Simulation summary

isolated slab with 6 metal-atom layers built from bulk ferroelectric Pca21 Hf0.5Zr0.5O2 in the (100) orientation, polar axis c, Hf and Zr in alternate planes, 1×2 cell, bare, doped with 2 Gd for Hf and 1 O vacancy per 51 Å² cell, dopants in the second cation layer at the face with the lower vacuum level before doping
functional: r2SCAN+rVV10
remark: not checked against measurements; the doped film is only metastable
⟨ECoN⟩ of Gd: 5.95
mean Gd bond distance: 2.262 Å
avg. Gd partial charge (Bader): 2.08 e
minimum Gd–Gd separation: 3.66 Å
shortest Gd–vacancy distance d(Gd–V_O): 1.97 Å
average change in bond vectors far from the dopants: 0.02 Å